When GaAlAs2 (F-43m, no. 216) is calculated with PBE+D3(BJ) (remark: doubtful: it includes the strain energy of another functional's geometry), the energy relative to the P-4m2 order is -0.690 meV/atom. When InAlSb2 (R3m, no. 160) is calculated with hybrid DFT (HSE06) (remark: doubtful: it includes the strain energy of another functional's geometry), the energy relative to the P-4m2 order is 8.622 meV/atom. We ran DFT (r2SCAN) on ZnMgO2 (F-43m, no. 216) (remark: doubtful: it includes the strain energy of another functional's geometry) and found that its energy relative to the P-4m2 order is 1.492 meV/atom. When CdZnS2 (P-4m2) (P222 order) is calculated with DFT (PBE), the energy relative to the P-4m2 order is 0.002 meV/atom.